Simulation summary

With EAM (force field), we obtain for NiCu4Al2 (R3m) (remark: doubtful: it relaxed to a cell whose proportions differ from the given one's by over 8%) a VRH shear modulus G of 22.14 GPa, a VRH-averaged elastic modulus E of 60.76 GPa, an elastic stiffness coefficient c$_{11}$ of 114.9 GPa, an elastic stiffness coefficient c$_{12}$ of 60.88 GPa, an elastic stiffness coefficient c$_{13}$ of 52.87 GPa and an elastic stiffness coefficient c$_{33}$ of 154.0 GPa.
With PET-OMat-S (machine-learned potential), we obtain for orthorhombic CdSnSeTe (Pmm2) a VRH shear modulus G of 13.16 GPa and a VRH-averaged elastic modulus E of 33.38 GPa.
Calculations on trigonal InAl$_2$P$_3$ (P3m1) with PET-OMat-S (machine-learned potential) yield a VRH shear modulus G of 40.21 GPa, a VRH-averaged elastic modulus E of 102.1 GPa, an elastic stiffness coefficient c$_{11}$ of 132.7 GPa, an elastic stiffness coefficient c$_{12}$ of 46.53 GPa, an elastic stiffness coefficient c$_{13}$ of 38.91 GPa and an elastic stiffness coefficient c$_{33}$ of 148.7 GPa.
Calculations on cubic ordered Cd$_{0.5}$Zn$_{0.5}$In$_2$O$_4$ (F$\bar{4}$3m) with MACE-MPA-0 (machine-learned potential) yield a VRH shear modulus G of 49.42 GPa, a VRH-averaged elastic modulus E of 131.6 GPa, an elastic stiffness coefficient c$_{11}$ of 178.0 GPa, an elastic stiffness coefficient c$_{12}$ of 106.7 GPa, an elastic stiffness coefficient c$_{44}$ of 61.46 GPa and a VRH Poisson's ratio of 0.332.
Calculations on tetragonal RuCu$_2$Al$_6$ (I4/mmm) with PET-OMAD-S (machine-learned potential) yield a VRH shear modulus G of 41.01 GPa, a VRH-averaged elastic modulus E of 109.2 GPa, an elastic stiffness coefficient c$_{11}$ of 158.0 GPa, an elastic stiffness coefficient c$_{12}$ of 78.58 GPa, an elastic stiffness coefficient c$_{13}$ of 85.47 GPa and an elastic stiffness coefficient c$_{33}$ of 152.9 GPa.
With rigid-ion Morse (force field), we obtain for cubic ordered Ba$_{0.5}$Sr$_{0.5}$ZrO$_3$ (Fm$\bar{3}$m) a VRH shear modulus G of 102.8 GPa, a VRH-averaged elastic modulus E of 259.2 GPa, an elastic stiffness coefficient c$_{11}$ of 387.6 GPa, an elastic stiffness coefficient c$_{12}$ of 77.61 GPa, an elastic stiffness coefficient c$_{44}$ of 77.60 GPa and a VRH Poisson's ratio of 0.261.
Calculations on cubic ScSi$_3$ (Pm$\bar{3}$m) (on the lattice of ScGa3) with DFT (LDA) yield a VRH shear modulus G of 35.89 GPa, a VRH-averaged elastic modulus E of 92.42 GPa, an elastic stiffness coefficient c$_{11}$ of 105.7 GPa, an elastic stiffness coefficient c$_{12}$ of 55.79 GPa, an elastic stiffness coefficient c$_{44}$ of 45.79 GPa and a VRH Poisson's ratio of 0.287.
Calculations on orthorhombic SrLaAuSi$_3$ (Amm2) with PET-MAD-S 1.6 (machine-learned potential) yield a VRH shear modulus G of 38.35 GPa, a VRH-averaged elastic modulus E of 97.31 GPa, a VRH Poisson's ratio of 0.269, a v$_L$ (polycrystal) of 4.453 km s⁻¹, a polycrystalline shear wave velocity of 2.505 km s⁻¹ and a Debye temperature from elastic constants of 291.8 K.
Calculations on tetragonal ordered Mg$_{0.5}$Cd$_{0.5}$S (I$\bar{4}$2d) with MACE-MPA-0 (machine-learned potential) yield a VRH shear modulus G of 16.43 GPa, a VRH-averaged elastic modulus E of 44.68 GPa, an elastic stiffness coefficient c$_{11}$ of 63.60 GPa, an elastic stiffness coefficient c$_{12}$ of 47.79 GPa, an elastic stiffness coefficient c$_{13}$ of 47.63 GPa and an elastic stiffness coefficient c$_{33}$ of 64.23 GPa.
With DFT-PBEsol, we obtain for cubic ordered BeSe$_{0.25}$S$_{0.75}$ (P$\bar{4}$3m) a VRH shear modulus G of 62.71 GPa, a VRH-averaged elastic modulus E of 153.4 GPa, an elastic stiffness coefficient c$_{11}$ of 152.2 GPa, an elastic stiffness coefficient c$_{12}$ of 62.39 GPa and an elastic stiffness coefficient c$_{44}$ of 78.44 GPa.
With DFT (r2SCAN), we obtain for trigonal GaAl$_2$P$_2$Sb (P3m1) a VRH shear modulus G of 44.21 GPa, a VRH-averaged elastic modulus E of 110.5 GPa, an elastic stiffness coefficient c$_{11}$ of 137.2 GPa, an elastic stiffness coefficient c$_{12}$ of 41.12 GPa and an elastic stiffness coefficient c$_{13}$ of 36.25 GPa.
With MACE-MPA-0 (machine-learned potential), we obtain for KScSn2O6 (Amm2) a VRH shear modulus G of 60.47 GPa, a VRH-averaged elastic modulus E of 154.9 GPa, a VRH Poisson's ratio of 0.281, a v$_L$ (polycrystal) of 6.300 km s⁻¹, a polycrystalline shear wave velocity of 3.476 km s⁻¹ and a Debye temperature from elastic constants of 480.2 K.